## monoclinic MgCd3S2Te2 in Cm
PBEsol results
shear modulus (VRH average): 15.21 GPa
Hill Young's modulus EH: 41.31 GPa
ν (Hill average): 0.358
polycrystalline P-wave velocity: 3.727 km s⁻¹
speed of sound (shear waves, polycrystal): 1.753 km s⁻¹
θD from the mean sound velocity: 192.2 K

## tetragonal Cd5SSe4 in I-4m2
Stillinger-Weber (force field) results
shear modulus (VRH average): 33.00 GPa
Hill Young's modulus EH: 82.48 GPa
second-order elastic constant C11: 101.5 GPa
second-order elastic constant C12: 26.37 GPa
second-order elastic constant C13: 36.93 GPa
second-order elastic constant C33: 91.12 GPa

## hexagonal Ti2SnN in P63/mmc
PET-OMAD-S (machine-learned potential) results
shear modulus (VRH average): 62.85 GPa
Hill Young's modulus EH: 164.0 GPa
second-order elastic constant C11: 212.9 GPa
second-order elastic constant C12: 86.90 GPa
second-order elastic constant C13: 114.9 GPa
second-order elastic constant C33: 202.8 GPa

## orthorhombic GaSBr in Pmn21
MACE-MPA-0+D3(BJ) (machine-learned potential) results
shear modulus (VRH average): 10.91 GPa
Hill Young's modulus EH: 26.99 GPa
ν (Hill average): 0.237

## Ta8Ru in I4/mmm
MACE-MPA-0 (machine-learned potential) results
shear modulus (VRH average): 65.27 GPa
Hill Young's modulus EH: 179.2 GPa
second-order elastic constant C11: 329.5 GPa
second-order elastic constant C12: 178.3 GPa
second-order elastic constant C13: 191.9 GPa
second-order elastic constant C33: 333.0 GPa

## orthorhombic Ti3Pt2NiGe3 in Imm2
PBEsol results
shear modulus (VRH average): 70.58 GPa
Hill Young's modulus EH: 185.2 GPa
ν (Hill average): 0.312
polycrystalline P-wave velocity: 5.322 km s⁻¹
speed of sound (shear waves, polycrystal): 2.784 km s⁻¹

## trigonal Fe5Ge in P-3m1
r2SCAN results
remark: doubtful
shear modulus (VRH average): 50.54 GPa
Hill Young's modulus EH: 137.7 GPa
second-order elastic constant C11: 281.9 GPa
second-order elastic constant C12: 126.0 GPa
second-order elastic constant C13: 80.63 GPa
second-order elastic constant C33: 358.8 GPa

## tetragonal Ti2NbRh3 in P4/mmm
PET-MAD-S 1.6 (machine-learned potential) results
shear modulus (VRH average): 48.48 GPa
Hill Young's modulus EH: 133.2 GPa
second-order elastic constant C11: 249.0 GPa
second-order elastic constant C12: 111.6 GPa
second-order elastic constant C13: 159.9 GPa
second-order elastic constant C33: 221.7 GPa